Calculations on MgCaGeO4 olivine with HSE06 yield a net spin moment of 0.00 μB per atom.
Calculations on monoclinic Al2Sr3Ge4(001) [#12] with r2SCAN yield a work function Φ of 3.71 eV.
Calculations on tetragonal Hf3Te2 [#139] with rev-vdW-DF2 yield a volume of 24.5 Å³/atom.
With HSE06, on the structure from r²SCAN, we obtain for monoclinic ZrSi2O6 [#15] an optical dielectric constant ε∞ calculated with HSE06 of 2.88.
Calculations on paraelectric lead bismuth niobate with G₀W₀@r²SCAN (with r²SCAN's spin-orbit coupling added) yield a calculated minimum direct band gap (G0W0+SOC) of 3.70 eV and a calculated difference between the direct and fundamental band gaps (G0W0+SOC) of 1.20 eV.
Calculations on monoclinic AlGaAg2Se2S2 [#5] with strained cells' levels (r²SCAN, without spin-orbit coupling) yield a deformation potential Ξ of the conduction band of 5.3 eV.
With PBEsol, we obtain for YScZn [P4/nmm] (wavelength: 633, thickness: 10) a yellowness (b*) of 1, a metric chroma (C*) of 5, a solar absorption efficiency of a flat surface of 41 %, a visible light transmission (VLT) at 10 nm film thickness of 31 %, a width of the photon-energy interval showing hyperbolic behaviour of 0.00 eV and a 633 nm reflectivity contrast between light polarizations of 3 points.
With r²SCAN+rVV10, we obtain for La5AgSe8 [I-4] a volume of 26.2 Å³/atom.